{"formula": "orthorhombic InGa5P4As2", "sg": "C222", "case": "silicon-on-arsenic substitution (Si(As)), substitution level 1/4", "xc": "r2SCAN", "substitution energy [eV]": 1.69}
{"formula": "monoclinic YInSe3", "sg": "P21/m", "xc": "GW (G0W0@PBE)", "computed smallest direct gap [eV]": 2.311}
{"formula": "monoclinic Ba2SiTeS3", "sg": "Cc", "xc": "r2SCAN", "mean distance from S to its nearest neighbour [Å]": 2.129, "mean distance from Te to its nearest neighbour [Å]": 2.532}
{"formula": "tetragonal MgGa2GeN4", "sg": "I-42m", "case": "phosphorus-on-nitrogen substitution (P(N)), substitution level 1/20", "xc": "DD-RSH-CAM", "computed widest gap near the Fermi level [eV]": 3.329, "computed gap between filled and empty levels [eV]": 3.329}
{"formula": "SrAgCu", "sg": "I-4m2", "case": "Mn substituting for Cu, 1 in 10", "xc": "r2SCAN", "density of states within about 0.4 eV of the Fermi level [states/eV per atom]": 0.437, "spin polarisation near the Fermi level [%]": -6.98, "net spin moment of the cell [μB]": 4.258, "largest spin moment on one atom [μB]": 4.261}
{"formula": "Ni2AgAl3", "sg": "P3m1", "case": "(11-20) surface, 8.3 Å film", "xc": "PBEsol", "density of states within about 0.2 eV of the Fermi level [states/eV per atom]": 0.650}
{"formula": "CaPtP", "sg": "Pmc21", "case": "(110) surface, 3.8 Å film", "xc": "rev-vdW-DF2", "electron affinity [eV]": 2.19}
{"formula": "tetragonal Rb2NaZrOF5(100) surface", "sg": "I4mm", "case": "12.3 Å slab", "xc": "PBEsol", "surface energy [J/m²]": 0.33}
{"formula": "orthorhombic MgCo2AsP", "sg": "Fmm2", "xc": "PBEsol", "density of states within about 0.4 eV of the Fermi level [states/eV per atom]": 0.625, "shear modulus (Hill average) [GPa]": 47.05, "Young's modulus (Hill average) [GPa]": 127.1, "energy of mixing from MgCo2P2 and MgCo2As2 in the I4/mmm structure [meV/atom]": 8.849, "Poisson's ratio (Hill average)": 0.351, "longitudinal speed of sound in a polycrystal [km/s]": 5.799}
{"formula": "Pb4SSe3", "sg": "C2/m", "case": "(010) surface, 4.3 Å film", "xc": "SCAN", "remark": "doubtful: it includes the strain energy of another functional's geometry", "surface energy [J/m²]": 0.25}
{"formula": "hexagonal ordered Na0.5Li0.5O", "sg": "P-6m2", "xc": "HSE06", "energy of mixing from LiO and NaO in the P-6m2 structure [meV/atom]": 193.1}
{"formula": "cubic MoRh7", "sg": "Fm-3m", "case": "neutral carbon interstitial defect (C(i)), supercell size: 32 atoms", "xc": "vdW-DF-cx", "density of states within about 0.4 eV of the Fermi level [states/eV per atom]": 1.153}
{"formula": "triclinic KAuBr6", "sg": "P-1", "case": "neutral bromine-site vacancy (V(Br)) (3-fold site), supercell size: 32 atoms", "xc": "HSE06", "computed widest gap near the Fermi level [eV]": 1.624, "computed gap between filled and empty levels [eV]": 1.624, "net spin moment of the cell [μB]": 1, "largest spin moment on one atom [μB]": 0.336}
{"formula": "LiGaMn2O6", "sg": "R3", "case": "N substituting for O (site 1 of 2), 8.33% N", "xc": "r2SCAN", "remark": "doubtful", "net spin moment of the cell [μB]": 11, "largest spin moment on one atom [μB]": 2.675}
{"formula": "1T-PtSe2", "sg": "P-3m1", "case": "Mg substituting for Pt, 11.1% Mg", "xc": "HSE06+D3(BJ)", "density of states within about 0.4 eV of the Fermi level [states/eV per atom]": 0.190}
{"formula": "orthorhombic Cu2ZnSiSe2Te2", "sg": "Fmm2", "case": "tin-on-silicon substitution (Sn(Si)), substitution level 1/4", "xc": "TASK", "computed widest gap near the Fermi level [eV]": 0.491, "computed gap between filled and empty levels [eV]": 0.491}